r²SCAN+rVV10 run on amorphous HfO2 film surface with an areal OH density of 6.7/nm², reaction C8H11O3Si* + H2O → C8H12O3Si + OH* at a full inhibitor layer of trimethoxy(phenyl)silane (bound by SiPh(OMe)3 + H* → SiC8H11O2* + CH4O; 2.5 per nm²), A = 1.19 nm² per cell (remark: one patch of a glass that a learned potential made) finished: d_O-Hf (new bond, product state) = 2.04 Å